| Formula | Symmetry | System | Method | Remark | Result |
|---|---|---|---|---|---|
| Mg4ZnO5 | I4/m, no. 87 | - | MACE-MPA-0 (machine-learned potential) | - | elastic constant C44 123.6 GPa; Poisson's ratio (Hill average) 0.229; longitudinal speed of sound in a polycrystal 8.366 km/s; transverse speed of sound in a polycrystal 4.963 km/s; elastic Debye temperature 766.3 K |
| SnSi5C6 | C2, no. 5 | - | DFT-r2SCAN | - | lattice constant a 9.972 Å; lattice constant b 4.471 Å; lattice constant c 6.316 Å; density 4.115 g/cm³; mean distance to the nearest neighbour 1.904 Å; β of the conventional cell 108.3 ° |
| GeSi2N4 | Pm, no. 6 | +2% biaxial strain in the (001) plane | MS2 | - | hole mass (harmonic mean over directions) 1.157 m_e |
| Ni5Cu3In4 | P3m1, no. 156 | +1% uniaxial strain along [0001] | DFT-PBEsol | - | volume 13.8 Å³/atom |
| InNbC2 | P63mc, no. 186 | - | PET-OMAD-S (machine-learned potential) | - | bulk modulus 143 GPa |
| Si8C5Ge3 | Pm | at 5 GPa | TPSS | - | density of states within about 0.4 eV of the Fermi level 0.181 states/eV per atom |
| Ta2NbN3 | P-62m | +3% uniaxial strain along [0001], other dimensions held | DFT-PBEsol | - | density of states within about 0.4 eV of the Fermi level 0.121 states/eV per atom; energy relative to the unstrained cell 19.87 meV/atom; uniaxial stress, positive in tension 18.38 GPa |
| PbSiO3 | Pm-3m, no. 221 | +1.6% biaxial strain in the (111) plane | DFT-PBE | without LO-TO splitting | highest zone-center phonon 505 cm-1 |
| ScInAl2N4 | P2/m, no. 10 | - | DFT-PBEsol | - | elastic Debye temperature 784.2 K |
| SnOS | P213, no. 198 | - | DFT-PBEsol | - | computed smallest direct gap 0.352 eV |
| GaSc2Al3N6 | Amm2, no. 38 | - | PET-OMAD-S+D3(BJ) (machine-learned potential) | - | formation energy -1.44 eV/atom |
| InCoO3 | Pm-3m, no. 221 | - | SevenNet-l3i5 (machine-learned potential) | - | bulk modulus 259 GPa |
| Ni2HgSi | P4/mmm, no. 123 | at 4 GPa | PET-OMat-S (machine-learned potential) | without LO-TO splitting | highest zone-center phonon 331 cm-1 |
| Si2GeSn | P-4m2, no. 115 | -2% uniaxial strain along [001] | MACE-MPA-0 (machine-learned potential) | - | volume 24.4 Å³/atom |
| CoNiGeSi | Pmm2, no. 25 | - | DFT-PBEsol | - | volume 11.8 Å³/atom |
| Cu2ZnO4 | I41/amd, no. 141 | -1% biaxial strain in the (110) plane | DFT-PBE | - | volume 11.5 Å³/atom |